Computed values

Calculations on Sn4SSe6Te (P3m1) with r2SCAN+D3(BJ) yield a density of states within about 0.4 eV of the Fermi level of 0.133 states/eV per atom, a shear modulus (Hill average) of 17.70 GPa, a Young's modulus (Hill average) of 44.78 GPa, an elastic constant C11 of 100.6 GPa, an elastic constant C12 of 33.14 GPa and an elastic constant C13 of 12.82 GPa.